Calculated properties

With TPSS, we obtain for AuCuSn$_2$ (P-3m1, no. 164) (-1.2% uniaxial deformation along [0001]) a DOS near E$_F$ (about ±0.2 eV) of 0.315 states/eV per atom and a mean magnitude of the group velocity on the Fermi surface of 11.61 10⁵ m/s.
Calculations on VCuBr2F (P2/m) with rSCAN yield a net magnetic moment μ of 0.6 Bohr magnetons per atom.